diamond cubic silicon [Fd-3m, no. 227], Bi_Si–Te_Si complex, net spin 0 μB at charge +1 and 1 μB at charge 0 | HSE06 + one-dimensional multiphonon theory (remark: it has rearranged away from the named sites; depends on the cell's size; from an extrapolated curve; near or past the s-wave limit, so it only shows fast capture; such values missed their lab check badly, and real capture can be far faster) | direct multiphonon capture cross-section at 300 K (electron capture at charge +1): 2.8e-13 cm² | direct multiphonon capture cross-section at 150 K (electron capture at charge +1): 4.2e-13 cm² | direct multiphonon capture cross-section at 450 K (electron capture at charge +1): 2.1e-13 cm² | direct multiphonon capture coefficient at 300 K (electron capture at charge +1): 5.8e-06 cm³/s | activation energy of the capture cross-section near 300 K (electron capture at charge +1): -0.02 eV
monoclinic zirconia, N_i, net spin 0 μB at charge +1 and 1 μB at charge 0, in a metastable form at charge +1 | HISS + one-dimensional multiphonon theory with HSE06 coupling (remark: a lower electronic state was found; one charge is never the lowest (negative U); the carrier changes its orbital on the way; one vibration describes it poorly; the host also self-traps holes; such values missed their lab check badly, and real capture can be far faster) | direct multiphonon capture cross-section at 300 K (hole capture at charge 0): 7.2e-19 cm²
quartz (silica) [P3221, no. 154], Ge_Si–H_i complex, net spin 0 μB at charge +1 and 1 μB at charge 0 | HSE06 + one-dimensional multiphonon theory (remark: it has rearranged away from the named sites; one charge is never the lowest (negative U); one vibration describes it poorly; depends on where the coupling is taken; such values missed their lab check badly, and real capture can be far faster) | direct multiphonon capture cross-section at 300 K (hole capture at charge 0): 2.9e-21 cm² | direct multiphonon capture cross-section at 150 K (hole capture at charge 0): 1.6e-21 cm² | direct multiphonon capture cross-section at 450 K (hole capture at charge 0): 7.2e-21 cm² | direct multiphonon capture coefficient at 300 K (hole capture at charge 0): 1.6e-14 cm³/s | activation energy of the capture cross-section near 300 K (hole capture at charge 0): 0.04 eV
α-alumina, F_O–Vac_O complex, net spin 1 μB at charge 0 and 0 μB at charge -1 | HISS + one-dimensional multiphonon theory with HSE06 coupling (remark: such values missed their lab check badly, and real capture can be far faster) | direct multiphonon capture cross-section at 300 K (electron capture at charge 0): 1.7e-15 cm²
wurtzite gallium nitride, Li_Ga–Sc_Ga complex, net spin 3 μB at charge +1 and 2 μB at charge 0 | HISS + one-dimensional multiphonon theory with HSE06 coupling (remark: the same atoms are lower as another defect; the spin is unsure; such values missed their lab check badly, and real capture can be far faster) | direct multiphonon capture cross-section at 300 K (hole capture at charge 0): 2.2e-15 cm²